crystal & space group & method & result & measured \\
\hline
TaVSe5 & I4mm, no. 107 & HSE06 & calculated E_gap 0.00 eV & - \\
silica & Ima2, no. 46 & PBEsol & length of lattice vector a 9.857 Å; b-axis lattice constant 8.626 Å; c lattice constant 5.147 Å; crystallographic density Dx 1.824 g cm⁻³; mean nearest-neighbor separation 1.615 Å & SiO2 (amorphous, fused quartz fiber): density 2.2 g/cm³ \\